Calculated properties

reaction Si2Cl6* → 2 SiCl3* on Si-terminated C54-TiSi2(111) precovered with 8.8 Si per nm², cell cross-section 1.36 nm^2 by rev-vdW-DF2 (remark: not checked against measurements) => Δ<sub>r</sub>E for separately adsorbed species -1.06 eV
amorphous indium gallium zinc oxide with an atomic ratio of In:Ga:Zn = 3:2:1, Ga atom (bonded to 4 O; 3.75 Å from the defect) at an O vacancy holding one H (charge -1; as H on metal; the missing O was bonded to 2 In and 1 Ga; nearest metals Ga at 1.9 Å, In at 2.3 Å, In at 2.3 Å, In at 3.3 Å and In at 3.5 Å) by r2SCAN (remark: not checked against measurements; a learned potential made the glass; it may ionize in a larger cell; metals trap two of the electrons, and in HSE06 such forms are almost never as stable as charge +1; without the cell's charged background, about 0.2 eV higher per unit of positive charge; with the core hole its sign may differ) => initial-state contribution to the Ga 1s binding energy shift from the average over Ga atoms in the defect-free film -0.44 eV, ΔE<sub>B</sub>(Ga 1s, initial state) with respect to the same site in the defect-free cell 0.02 eV
interstitial La in amorphous ZrSiO<sub>4</sub>, q = +3 e, averaged over the simulation cells by PBEsol on r2SCAN geometries (remark: not checked against measurements; a learned potential made the glass) => energy barrier to migrate 10 Å from the most stable site 2.89 eV
gaseous RhF3 by r2SCAN-D4//ωB97X-D3(BJ) => spin-state splitting (singlet minus triplet) 60.9 kJ/mol
α-aluminum oxide, Cl–Si complex (Cl<sub>O</sub>–Si<sub>Al</sub>), charge -1, spin 1/2, about C1 symmetry, nucleus: O with 4 Al at 1.87 to 1.98 Å, 2.72 Å from the atom with the most spin by DD-PBE0 on HSE06 geometries => isotropic hyperfine parameter a for ¹⁷O -23.2 MHz, uniaxial hyperfine constant b of the oxygen-17 nucleus (A∥ = a + 2b) -2.91 MHz, quadrupolar coupling constant χ of oxygen-17 2.62 MHz, integrated spin magnetization in the atom's Voronoi volume 0.021 electrons
thermal HfSi ALD on Si-terminated HfSi(210) (b < c < a) using a HfI<sub>4</sub>/Si<sub>2</sub>H<sub>6</sub> pulse sequence, doses: 10 Pa for 2 s then 100 Pa for 10 s, with 5 s purges by a mean-field microkinetic model on rev-vdW-DF2 (worse than guessing on published processes) (remark: this model missed its lab check; some by-products' volatility is assumed; no growth of HfSi; that may be false, as this functional puts deposition too far uphill) => net growth per cycle (GPC) of Hf at 100 °C 0.00 atoms/nm², net growth per cycle (GPC) of Si at 100 °C 0.00 atoms/nm², net growth per cycle (GPC) of Hf at 200 °C 0.00 atoms/nm², net growth per cycle (GPC) of Si at 200 °C 0.00 atoms/nm², net growth per cycle (GPC) of Hf at 300 °C 0.00 atoms/nm², net growth per cycle (GPC) of Si at 300 °C 0.00 atoms/nm²
cubic CoSi (cobalt monosilicide) (P2<sub>1</sub>3, #198), nitrogen trapped by the silicon vacancy, N coordinated by 3 Co, vacancy formation energy included, N from NH<sub>3</sub> releasing H<sub>2</sub>, removed Si referenced to elemental Si by RPBE on rescaled r2SCAN geometries (remark: not checked against measurements) => energy of solution ΔE<sub>sol</sub> (ZPE not included) 4.79 eV, energy of dissolution (r2SCAN ZPVE included) 4.38 eV
substitutional nitrogen (N_O) with additional hydrogen near the a-HfO<sub>2</sub>/a-In<sub>3</sub>GaZn<sub>2</sub>O<sub>8</sub> heterointerface, 0.5 Å deep in a-In<sub>3</sub>GaZn<sub>2</sub>O<sub>8</sub>, measured from interface 1 by HSE06 (remark: one site in one model; the passivant doesn't stay bonded at the defect) => net magnetic moment (spin only) in charge state +3 1 μB, max. Hirshfeld spin per atom (N, q = +3) 0.55 μB
F-covered Ag(100) at a coverage of 24.1 F atoms/nm², starting from the clean surface, removal of one surface atom as Ag(g), 1.33 nm^2 surface supercell by rev-vdW-DF2//r2SCAN+rVV10 (remark: not checked against measurements; a rebuilt layer, which a real surface needn't reach; an upper bound) => ΔE<sub>removal</sub> at the most favorable site found, with any ligands drawn from the surface 3.15 eV
monoclinic zirconium dioxide (P2<sub>1</sub>/c, #14), Nb–Y complex (Nb<sub>Zr</sub>–Y<sub>Zr</sub>), ground-state structure at each charge state q by HSE06 (remark: the supercell may bias an open shell's anisotropy; not checked against measurements) => Fermi level above E<sub>V</sub> at which the stable charge state changes between +1 and 0, for a hydrostatic volume change of -1.5% 0.358 eV, Fermi level above E<sub>V</sub> at which the stable charge state changes between +1 and 0, for a hydrostatic volume change of +1.5% 0.378 eV, thermodynamic transition level ε(+1/0) relative to the valence band maximum under -2% biaxial strain in the (001) plane 0.386 eV, thermodynamic transition level ε(+1/0) relative to the valence band maximum under +2% biaxial strain in the (001) plane 0.390 eV, Fermi level above E<sub>V</sub> at which the stable charge state changes between +1 and 0, at -1% strain under uniaxial stress along [100] 0.366 eV, Fermi level above E<sub>V</sub> at which the stable charge state changes between +1 and 0, at +1% strain under uniaxial stress along [100] 0.356 eV
SiH<sub>3</sub>CH<sub>3</sub> on Ru/Si-terminated CsCl-type RuSi(110) precovered with 14.4 Si atoms per square nanometre, cell cross-section 0.97 nm^2 by rev-vdW-DF2 => C–H bond distance in the adsorbate 1.10 Å, C–Si bond distance in the adsorbate 1.88 Å, longest intra-adsorbate Si-H bond length 1.50 Å
monoclinic Al<sub>7</sub>ScN<sub>8</sub> (Cm, #8), Au at an interstitial site, atomically ordered alloy by r2SCAN with HSE06 band edges (remark: a lower state may be missing; spin-orbit coupling matters here, and is left out; less sure for a partly filled d or f shell; a charge may not be stable; the host's gap may be too narrow) => (-/2-) charge transition level above the VBM 5.18 eV, (-/2-) charge transition level below the CBM 0.17 eV
hexagonal TaN (tantalum nitride) (P-62m, #189), Cu on the Ta site, lowest-energy inequivalent site by RPBE on r2SCAN geometries (remark: not checked against measurements; may not be converged with the cell's size) => solution energy of Cu relative to bulk Cu and bulk Ta 3.20 eV
a bilayer of GaSe-type Ga2SSe (Se-Ga-Ga-S from the bottom) on GaSe in AbbA BccB stacking, sites lettered from the bottom, anions in capitals, strained to a common lattice by LDA (remark: not checked against measurements) => valence band maximum with respect to the top-surface vacuum level -5.905 eV, E<sub>C</sub> − E<sub>vac</sub>,top -4.234 eV
gaseous SiF3(NMe2), name: (dimethylamino)trifluorosilane by binary-encounter-Bethe (BEB) theory on G0W0 levels//ωB97X-D3(BJ) (remark: not checked against measurements) => total electron impact ionisation cross-section at 10 eV 0.0155 Å², total electron impact ionisation cross-section at 12 eV 0.243 Å², total electron impact ionisation cross-section at 15 eV 0.718 Å², total electron impact ionisation cross-section at 20 eV 2.92 Å², total electron impact ionisation cross-section at 30 eV 7.25 Å², total electron impact ionisation cross-section at 50 eV 11.5 Å²
amorphous In-Ga-Zn oxide (In:Ga:Zn = 1:3:6), Zn atom (bonded to 4 O; 2.72 Å from the defect) at interstitial H (charge +1; as a hydroxyl; nearest metals Ga at 2.4 Å, Ga at 2.5 Å, Zn at 2.6 Å, Zn at 2.7 Å and Ga at 2.9 Å) by LAK on r2SCAN geometries (remark: such values missed their lab check; a learned potential made the glass) => ⁶⁷Zn quadrupolar coupling constant C_Q -14.4 MHz